Formula & Space group & Method & Electric field gradient V$_{zz}$ at Rh [×10²¹ V/m²] & Asymmetry parameter of the electric field gradient at Rh & Electric field gradient V$_{zz}$ at Ag [×10²¹ V/m²] & Asymmetry parameter of the electric field gradient at Ag \\
\hline
orthorhombic Ag1 Mg3 Rh1 & Cmcm & r²SCAN & -2.01 & 0.25 & 0.39 & 0.35 \\